DFT results

CCSD(T)//ωB97X-D3(BJ) gives dissociative ionization of gas-phase TeF$_2$ by electron impact to give TeF⁺ + F + 2e⁻ (remark: not checked against measurements) a thermochemical threshold E$_{th}$(0 K) of 12.82 eV.

r2SCAN-D4//ωB97X-D3(BJ) predicts that the gas-phase dissociative ionization e⁻ + AlF3(NCMe) → AlF2(NCMe)⁺ + F + 2 e⁻ (NCMe: acetonitrile) (remark: not checked against measurements) has a thermochemical threshold E$_{th}$(0 K) of 12.90 eV.

PBE0-D3(BJ)//ωB97X-D3(BJ) predicts that dissociative ionization of gas-phase ReO$_2$Br by electron impact to give ReOBr⁺ + O + 2e⁻ (remark: not checked against measurements) has a thermochemical threshold E$_{th}$(0 K) of 15.35 eV.

CCSD(T)//ωB97X-D3(BJ) gives ion-pair production in the gas phase (e + Si$_2$H$_6$ → Si$_2$H$_5$⁺ + H⁻ + e) (remark: not checked against measurements) a thermochemical threshold E$_{th}$(0 K) of 10.68 eV.

B2GP-PLYP-D3(BJ)//ωB97X-D3(BJ) predicts that the gas-phase dissociative electron attachment e⁻ + Ti(NCO)(OMe)3 → Ti(OMe)3 + NCO⁻ (remark: not checked against measurements) has a thermochemical threshold E$_{th}$(0 K) of 1.03 eV.

ωB97M-V//ωB97X-D3(BJ) predicts that ion-pair production in the gas phase (e + TeO$_2$Cl → TeOCl⁺ + O⁻ + e) (remark: not checked against measurements) has a thermochemical threshold E$_{th}$(0 K) of 10.03 eV.

r2SCAN-D4//ωB97X-D3(BJ) gives the ionizing collision of an electron with a free WOCl$_4$(OH$_2$) molecule producing WOCl$_3$(OH$_2$) + Cl⁺ + 2e (remark: not checked against measurements) a thermochemical threshold E$_{th}$(0 K) of 15.88 eV.

ωB97M-V//ωB97X-D3(BJ) gives the gas-phase dissociative ionization e⁻ + MoO2Cl(OMe) → MoOCl(OMe) + O⁺ + 2 e⁻ (remark: not checked against measurements) a thermochemical threshold E$_{th}$(0 K) of 19.82 eV.

r2SCAN-D4//ωB97X-D3(BJ) gives the gas-phase dissociative ionization e⁻ + TaEt → Ta + C2H5⁺ + 2 e⁻ (remark: not checked against measurements; an atom's spin-orbit lowering may be too small) a thermochemical threshold E$_{th}$(0 K) of 10.60 eV.

B2GP-PLYP-D3(BJ)//ωB97X-D3(BJ) predicts that the Fe(NO)$_2$⁺ + CO + 2e⁻ channel in electron ionization of gas-phase Fe(CO)(NO)$_2$ (remark: not checked against measurements) has a thermochemical threshold E$_{th}$(0 K) of 8.83 eV.

r2SCAN-D4//ωB97X-D3(BJ) predicts that the gas-phase dissociative ionization e⁻ + GaMe(SH) → GaMe⁺ + SH + 2 e⁻ (remark: not checked against measurements) has a thermochemical threshold E$_{th}$(0 K) of 9.96 eV.

CCSD(T)//ωB97X-D3(BJ) predicts that the ionizing collision of an electron with a free FeOCl$_2$ molecule producing FeOCl + Cl⁺ + 2e (remark: not checked against measurements; some of this molecule's thresholds have a large triples correction; a ground state's spin is unsure) has a thermochemical threshold E$_{th}$(0 K) of 15.20 eV.

r2SCAN-D4//ωB97X-D3(BJ) gives the gas-phase DEA reaction NHF + e⁻ → NF⁻ + H (remark: not checked against measurements) a thermochemical threshold E$_{th}$(0 K) of 2.97 eV.

ωB97M-V//ωB97X-D3(BJ) predicts that the gas-phase dissociative electron attachment e⁻ + InMe(vinyl) → InMe + C2H3⁻ (remark: not checked against measurements) has a thermochemical threshold E$_{th}$(0 K) of 0.76 eV.

r2SCAN-D4//ωB97X-D3(BJ) gives the gas-phase dissociative ionization e⁻ + Ni(CO)3(NCMe) → Ni(CO)3 + MeCN⁺ + 2 e⁻ (NCMe: acetonitrile) (remark: not checked against measurements; the double hybrid and the other functionals disagree) a thermochemical threshold E$_{th}$(0 K) of 12.50 eV.

ωB97M-V//ωB97X-D3(BJ) predicts that the gas-phase dissociative electron attachment e⁻ + MoClBr → MoCl + Br⁻ (remark: not checked against measurements) has a thermochemical threshold E$_{th}$(0 K) of 0.03 eV.

PBE0-D3(BJ)//ωB97X-D3(BJ) predicts that the gas-phase DEA reaction TaF$_3$(NH$_2$) + e⁻ → TaF$_2$(NH$_2$)⁻ + F (remark: not checked against measurements) has a thermochemical threshold E$_{th}$(0 K) of 5.18 eV.

r2SCAN-D4//ωB97X-D3(BJ) predicts that the gas-phase dissociative ionization e⁻ + SnH2(PMe3) → SnH(PMe3) + H⁺ + 2 e⁻ (remark: not checked against measurements) has a thermochemical threshold E$_{th}$(0 K) of 16.22 eV.

PBE0-D3(BJ)//ωB97X-D3(BJ) predicts that the gas-phase DEA reaction RuCl(OH) + e⁻ → Ru(OH)⁻ + Cl (remark: not checked against measurements; a ground state's spin is unsure) has a thermochemical threshold E$_{th}$(0 K) of 3.35 eV.

r2SCAN-D4//ωB97X-D3(BJ) predicts that the Ir(CO)⁺ + N$_2$ + 2e⁻ channel in electron ionization of gas-phase Ir(CO)(N$_2$) (remark: not checked against measurements) has a thermochemical threshold E$_{th}$(0 K) of 10.03 eV.

ωB97M-V//ωB97X-D3(BJ) gives the gas-phase dissociative ionization e⁻ + imidazole → C3H3N2⁺ (SMILES C1=CN=C[N]1) + H + 2 e⁻ a thermochemical threshold E$_{th}$(0 K) of 13.60 eV.

CCSD(T)//ωB97X-D3(BJ) gives dissociative ionization of gas-phase SnH$_2$F$_2$ by electron impact to give SnHF$_2$⁺ + H + 2e⁻ (remark: not checked against measurements) a thermochemical threshold E$_{th}$(0 K) of 12.05 eV.

ωB97M-V//ωB97X-D3(BJ) gives the SiCl$_3$⁺ + NH$_2$ + 2e⁻ channel in electron ionization of gas-phase SiCl$_3$(NH$_2$) (remark: not checked against measurements) a thermochemical threshold E$_{th}$(0 K) of 12.49 eV.

ωB97M-V//ωB97X-D3(BJ) gives the gas-phase dissociative ionization e⁻ + BMeBr → BBr⁺ + CH3 + 2 e⁻ (remark: not checked against measurements) a thermochemical threshold E$_{th}$(0 K) of 12.49 eV.